SrLaAg2As2 in P-3m1
functional: PET-MAD-S 1.6 (machine-learned potential)
V/N: 24.5 A^3/atom

MoS3 in P6_3
functional: DD-RSH-CAM
calculated band gap: 0.72 eV

RbSrH2F in P4/mmm
functional: WC
remark: without LO-TO splitting
highest optical phonon frequency at Γ: 1140 cm⁻¹

SrZnInGa2 in Imm2
functional: r2SCAN
lattice constant a: 4.407 angstrom
unit-cell edge length b: 4.414 angstrom
c: 11.40 angstrom
crystallographic density D_x: 6.102 g/cm³
average nearest-neighbor distance: 2.744 angstrom

Bi2O2Te in I4/mmm, (001) plane strained biaxially by +0.8%
functional: r2SCAN
energy relative to the unstrained structure: 1.440 meV/atom
mean in-plane stress (negative in compression): 1.403 GPa

AuCuSb2 in Amm2
functional: PET-OMat-S (machine-learned potential)
compression modulus: 65 GPa

HfZrCo2Zn in Imm2, +2.25% uniaxial deformation along [010], cell otherwise fixed
functional: MACE-MPA-0 (machine-learned potential)
remark: without LO-TO splitting
highest optical phonon frequency at Γ: 234 cm⁻¹

Y2Ir2Cu in Immm, keeping the Y2Ir2Ag lattice
functional: r2SCAN
average DOS within approximately ±0.2 eV of the Fermi level: 0.499 states/eV per atom
orientationally averaged unscreened plasma frequency: 3.835 eV
(ρλ)_avg over directions: 17.54 10⁻¹⁶ Ω m²

Mg2ZnC3N6 in C2/m
functional: PBEsol
lowest optical phonon frequency at Γ (imaginary shown as negative): 134.8 cm⁻¹
⟨ε_∞⟩: 3.899
mean long-wavelength refractive index: 1.975

In5N4P in R3m, -1.5% uniaxial strain along [0001]
functional: PET-OMat-S (machine-learned potential)
energy relative to the unstrained structure: 2.105 meV/atom
uniaxial tensile stress (negative in compression): -2.479 GPa

CaSn2Bi in P4/mmm
functional: SOGGA
ΔE_f: -0.48 eV/atom

CsLaIn2Br6 in R3
functional: AM05
calculated band gap: 2.75 eV

C3Si11 in R3m
functional: AM05
average DOS within approximately ±0.4 eV of the Fermi level: 0.146 states/eV per atom

YNb2Ge2 in I4/mmm, on the lattice of YV2Ge2
functional: LDA
average DOS within approximately ±0.2 eV of the Fermi level: 0.299 states/eV per atom

spinel CdIn2O4, (110) plane strained biaxially by -1%
functional: r2SCAN
lowest optical phonon frequency at Γ (imaginary shown as negative): 83.16 cm⁻¹
⟨ε_∞⟩: 4.351
mean long-wavelength refractive index: 2.086

Ba2Cu3Ga in Pmm2
functional: BEEF-vdW
calculated band gap: 0.00 eV

SrBe2As2 in I4/mmm
functional: PET-MAD-S 1.6 (machine-learned potential)
lowest optical phonon frequency at Γ (imaginary shown as negative): 97.10 cm⁻¹

ordered Hf0.5Zr0.5O2 in Pc
functional: MACE-MPA-0 (machine-learned potential)
ΔE_f: -3.63 eV/atom

Sn3Te2I2 in C2/m
functional: rVV10
V/N: 38.0 A^3/atom

Dy4Pt4BiSb3 in P-43m
functional: HSE06
remark: doubtful
average DOS within approximately ±0.4 eV of the Fermi level: 1.007 states/eV per atom

ScPt2In in P4/mmm
functional: PET-MAD-S 1.6 (machine-learned potential)
ΔE_f: -0.99 eV/atom

Ga2NP in R3m, +2% uniaxial strain along [1-100]
functional: r2SCAN
average DOS within approximately ±0.2 eV of the Fermi level: 0.055 states/eV per atom
energy relative to the unstrained structure: 2.848 meV/atom
uniaxial tensile stress (negative in compression): 3.000 GPa

ordered TaGe0.25Si1.75 in P4mm
functional: MS-PBEl
ΔE_f: -0.32 eV/atom

Ti2ZrZn3 in P4/mmm
functional: HSE06
calculated band gap: 0.00 eV